First-principles data

HSE06 predicts that O-site Br in iridium(IV) oxide (IrO2) (space group Pa-3) (doped with 12.5% bromine) has a mean density of states in a window of roughly ±0.4 eV centred on EF of 0.546 states/eV per atom.
GAM predicts that Pd-site In (4-fold site) in Sr2PtPd3Si4 (strontium platinum palladium silicide) (space group C222) (on 1 of 9 sublattice sites) has a mean density of states in a window of roughly ±0.4 eV centred on EF of 0.453 states/eV per atom.
HSE06 gives As-site Sb in Sc4AsSe3 (space group I4/mmm) (on 1 of 4 sublattice sites) a mean density of states in a window of roughly ±0.4 eV centred on EF of 0.390 states/eV per atom.
r2SCAN+SOC gives neutral antisite N on the C sublattice in HfTi4C2N3 (space group C2/m) (30 atoms per supercell) a mean density of states in a window of roughly ±0.4 eV centred on EF of 0.339 states/eV per atom.